We ran r2SCAN+rVV10 on a surface Co atom (bonded to H and 9 Co; level with the adsorbate-free surface's top heavy atom; one of 3 alike) beside reacted HBr (split into Br (on Co) and H (on Co)) on pristine cobalt (0001) substrate (θ = 1.19 nm⁻²) (remark: other products may be lower) and found that its internuclear distance of the cobalt-hydrogen bond is 1.72 Å, its shortest Co–Co bond length is 2.40 Å and its d_max(Co–Co) is 2.50 Å.
We ran r2SCAN+rVV10 on a surface Co atom (bonded to H and 7 Si; 0.5 Å below the adsorbate-free surface's top heavy atom) beside adsorbed atomic H on clean Si-Co-Si trilayer-terminated CoSi2(111) (θ = 0.91 nm⁻²) and found that its internuclear distance of the cobalt-hydrogen bond is 1.59 Å, its min. Co-Si bond distance is 2.27 Å and its longest Co–Si bond length is 2.37 Å.